Task: estimate the GGA-PBEsol result for Y6AgIn5 (Cmmm) (+1.6% uniaxial strain along [001], other dimensions held).
Answer: density of states within about 0.4 eV of the Fermi energy 0.668 states/eV per atom

Task: estimate the HSE result for epsilon-Co (#213) (-1.5% biaxial strain in the (110) plane).
Answer: density of states within about 0.4 eV of the Fermi energy 0.321 states/eV per atom, spin polarization near the Fermi level -41.75 % and largest on-site spin moment 2.047 μ_B
In the lab, unstrained Co (P63/mmc) shows an ordered moment of 1.72 μB (for Co, 0 K, neutron diffraction).